C18H19I2FeN6O3S2 (Cc, no. 9) was studied in r2SCAN+rVV10 (remark: doubtful: the run may have ended in a false, metastable or unconverged electronic or spin state), where its net magnetic moment μ equals 0.10 μ_B/atom. YV2Fe10 (Immm) was studied in DFT-PBE, where its a-axis lattice constant equals 4.676 Å, its lattice parameter b equals 8.422 Å and its lattice parameter c equals 8.500 Å. Within RPA@r2SCAN, PdSi2 (palladium silicide) (Fm-3m, no. 225) is found to have an E_form of -0.11 eV per atom. AlB2 (P6/mmm) was studied in DFT-PBEsol, where its density of states within about 0.2 eV of the Fermi energy equals 0.125 states/eV per atom. MnFe4Pt3Ni4 intermetallic (Pmmm, no. 47) was studied in DFT (r2SCAN), where its density of states within about 0.4 eV of the Fermi energy equals 0.605 states/eV per atom, its spin polarisation of the electronic states near the Fermi level equals -50.20 %, its Hill-averaged shear modulus G_H equals 88.02 GPa, its Young's modulus (Voigt–Reuss–Hill average) equals 229.5 GPa, its maximum local spin moment equals 3.914 μB and its ν_H equals 0.304. Ac2HfN2S2 (I4/mmm, no. 139) (+1.5% uniaxial strain along [001]) was studied in MN15-L, where its m_e* equals 0.40 m_e. TiMoRu2 intermetallic (P4/mmm, no. 123) (-0.8% biaxial strain in the (100) plane) was studied in DFT-PBEsol, where its volume per atom equals 14.1 Å³ per atom. Within SevenNet-l3i5 (machine-learned potential), Sr2Ti2As2OF2 (I4/mmm) is found to have a volume per atom of 18.1 Å³ per atom. Rb2PbI4 (C2/m) was studied in DFT (r2SCAN), where its hole effective mass (harmonic mean over directions) equals 1.358 m_e. Within DFT (LDA), pyrite-type PtN2 (-0.8% biaxial strain in the (001) plane) (remark: doubtful) is found to have a hole effective mass (harmonic mean over directions) of 0.271 m_e. Within TASK, Al4ZrGeO10 (Amm2, no. 38) is found to have a hole effective mass (harmonic mean over directions) of 1.432 m_e. Within hybrid DFT (HSE06), CrAl intermetallic (Fd-3m, no. 227) is found to have an E_form of -0.13 eV per atom. Within DFT-PBEsol, Ir4As4TeS3 (R3) is found to have a hole effective mass (harmonic mean over directions) of 0.536 m_e, a Hill-averaged shear modulus G_H of 108.0 GPa, a Young's modulus (Voigt–Reuss–Hill average) of 269.6 GPa, a C11 of 326.8 GPa and a C12 of 115.0 GPa. NaBrF2 (R-3m, no. 166) was studied in DFT-PBEsol, where its calculated smallest direct gap equals 1.548 eV. Within PET-MAD-S 1.6 (machine-learned potential), ordered YNi4Si0.5Ge0.5 (Immm, no. 71) (+1% biaxial strain in the (001) plane) is found to have a volume per atom of 13.7 Å³ per atom. IrPt2PdSi4 (iridium platinum palladium silicide) (Pm, no. 6) (-0.8% uniaxial strain along [001]) was studied in DFT-PBEsol, where its longest Ir bond length in the first coordination shell equals 2.908 Å and its ⟨ε_⊥⟩ equals 0.277 %. In3BN4 (P-6m2, no. 187) was studied in PET-OMAD-S (machine-learned potential), where its volume per atom equals 13.5 Å³ per atom. C6Br4O6Ru2 (C2/m) (at 8 GPa) was studied in evGW0@r2SCAN, where its calculated VBM–CBM gap equals 4.55 eV. Hf2Rh3 intermetallic (I4/mmm, no. 139) was studied in WC, where its density of states within about 0.2 eV of the Fermi energy equals 0.587 states/eV per atom. Within PET-MAD-S 1.6 (machine-learned potential), Hf2Nb2C3 (hafnium niobium carbide) (C2/m, no. 12) is found to have a volume per atom of 13.3 Å³ per atom. AgCu2O4 (silver copper oxide) (Imma, no. 74) was studied in rSCAN, where its density of states within about 0.4 eV of the Fermi energy equals 0.435 states/eV per atom. Within PET-OMat-S (machine-learned potential), ordered BaZn0.5Hg0.5O2 (P2/m, no. 10) is found to have a Hill-averaged shear modulus G_H of 9.61 GPa, a Young's modulus (Voigt–Reuss–Hill average) of 26.93 GPa, a ν_H of 0.402, an aggregate compressional wave velocity V_P of 3.363 km/s, a transverse sound velocity v_t of the polycrystalline aggregate of 1.361 km/s and a Debye temperature (elastic) of 158.6 K. Within hybrid DFT (HSE06), Rh7Ag intermetallic (Fm-3m, no. 225) is found to have a calculated VBM–CBM gap of 0.00 eV. Within GAM, BaCuPb2 intermetallic (Cmcm, no. 63) is found to have an E_form of -0.02 eV per atom.